Computed values

According to vdW-DF-C09, Cu₃Pt₂ [R3̄m] has a formation enthalpy of -0.10 eV per atom. According to optB88-vdW, SnInLi₆ [P6̄m2] (remark: doubtful: it includes the strain energy of another functional's geometry) has a formation enthalpy of -0.29 eV per atom. At the LDA level, CdLi₄N₂ [R3̄m] shows a formation enthalpy of -0.47 eV per atom. According to PET-OMAD-S (machine-learned potential), Cd₃Mg₃Se₅Te [P3m1] has a formation enthalpy of -0.85 eV per atom. At the vdW-DF3-opt2 level, YNbGe [P4/nmm] shows a formation enthalpy of -0.69 eV per atom. According to r2SCAN+rVV10, TiNi2Si2 [I4/mmm] has a formation enthalpy of -0.66 eV per atom. At the PBEsol level, SnHgSe [P3m1] shows a formation enthalpy of -0.24 eV per atom. At the HSE06 level, Al₂Sc₂InYN₆ [Cm] shows a formation enthalpy of -1.25 eV per atom. At the WC level, Ni4Ag [R-3m] (remark: doubtful: it includes the strain energy of another functional's geometry) shows a formation enthalpy of 0.19 eV per atom. At the HSE06 level, Sn₂Ir₂Ag [P3̄m1] shows a formation enthalpy of -0.10 eV per atom. According to LDA, Pd₂Nb₃Hf₃ [Immm] (remark: doubtful: it includes the strain energy of another functional's geometry) has a formation enthalpy of -0.22 eV per atom. At the PBEsol level, PtNiY₂C [P4/mmm] shows a formation enthalpy of -0.68 eV per atom. At the r²SCAN level, Ge4AsP3Se4 [P1] (remark: doubtful: it includes the strain energy of another functional's geometry) shows a formation enthalpy of -0.12 eV per atom. According to rev-vdW-DF2, ZnPt₃ [P4/mmm] has a formation enthalpy of -0.27 eV per atom. According to PBEsol, ordered LiIn₀.₇₅Ga₀.₂₅ [P4/mmm] has a formation enthalpy of -0.29 eV per atom. According to PBEsol+D3(BJ), NaAgS [Cmme] has a formation enthalpy of -0.60 eV per atom. According to PET-OMat-S (machine-learned potential), Ru₂GeAl [P4/mmm] has a formation enthalpy of -0.45 eV per atom. According to optB86b-vdW, CuRh₂Hf [Fm3̄m] has a formation enthalpy of -0.61 eV per atom. According to LDA, Zn₂HgS₂Te [P3m1] has a formation enthalpy of -0.49 eV per atom. According to HSE06+D3(BJ), Pt₃HfS₃Se₅ [Pm] has a formation enthalpy of -0.73 eV per atom. At the optB88-vdW level, InZnCa [C2/m] (remark: doubtful: it includes the strain energy of another functional's geometry) shows a formation enthalpy of -0.43 eV per atom. At the PBEsol level, half-Heusler BiPtLu shows a formation enthalpy of -0.98 eV per atom. According to HSE06, Cu₂LiPSe₄ [I4̄2m] has a formation enthalpy of -0.48 eV per atom. According to PET-OMat-S (machine-learned potential), TaMgN₂ [I4₁/amd] has a formation enthalpy of -1.15 eV per atom. At the HSE06 level, AgRh₂Ti₃ [P4/mmm] (remark: doubtful: it includes the strain energy of another functional's geometry) shows a formation enthalpy of -0.60 eV per atom. At the PET-OMat-S (machine-learned potential) level, V₂MoTa₃C₆ [P4mm] shows a formation enthalpy of -0.43 eV per atom. According to PBEsol, HgSiS [Pmn2₁] has a formation enthalpy of -0.10 eV per atom. According to SevenNet-l3i5 (machine-learned potential), CaMgGa2 [Fm-3m] has a formation enthalpy of -0.36 eV per atom. According to PBEsol, Rb2Pt [Fm-3m] has a formation enthalpy of 0.15 eV per atom. At the HSE06 level, Al₄Ga₂La [Cmmm] shows a formation enthalpy of -0.32 eV per atom. According to MACE-MPA-0 (machine-learned potential), Rh2InSn3 [Fmm2] has a formation enthalpy of -0.40 eV per atom. At the PET-OMAD-S (machine-learned potential) level, KLuRuH6 [F-43m] shows a formation enthalpy of -0.30 eV per atom.